Computed values

Hg6S5Se (space group C222); r2SCAN (remark: without LO-TO splitting); ω_max(Γ) 266 cm^-1
HgPb2Cl4 (space group C2/m), on the lattice of HgPb2Br4; rev-vdW-DF2 (remark: without LO-TO splitting); ω_max(Γ) 179 cm^-1